{"compound": "MgZn4Se3Te2", "space_group": "Cm", "system": "-1% biaxial strain in the (001) plane", "method": "HSE12s", "calculated energy band gap [eV]": 2.32}
{"compound": "InAl2AsP2", "space_group": "P3m1", "method": "MS1", "electron effective mass [m₀]": 0.35}